crystal, system, functional, remark, log10(kf/s⁻¹) at 200 °C, log10(kf/s⁻¹) at 300 °C, log10(kf/s⁻¹) at 400 °C
CH3C(C)NCCHN* ⟶ CH3C(C)NC* + HCN* on Al/Co-terminated CoAl(110) with an I areal density of 2.2 atoms per nm², 0.91 nm² cell, harmonic transition-state theory on r²SCAN+rVV10//rev-vdW-DF2, "the same calculation in rev-vdW-DF2 missed its lab check on clean surfaces' barriers; the barrier may be too high, as the path starts above the reactants' lowest state; the energy of spin polarization is rev-vdW-DF2's; the program warned about an electronic state; the slab's lower magnetic state isn't used", -1.3, 1.5, 3.4